First-principles data

formula, symmetry, theory, remark, result
RuFeSc₂, P4/mmm, MS0, doubtful: the cell and its end members may not have kept one structure, energy of mixing from ScFe and ScRu in the Pm-3m structure -65.85 meV/atom
Sc4Fe3Ru, Im-3m, DFT (PBEsol), -, energy of mixing from ScFe and ScRu in the Pm-3m structure 2.214 meV/atom; Poisson's ratio (Hill average) 0.333; longitudinal speed of sound in a polycrystal 5.318 km/s; transverse speed of sound in a polycrystal 2.663 km/s; elastic Debye temperature 359.7 K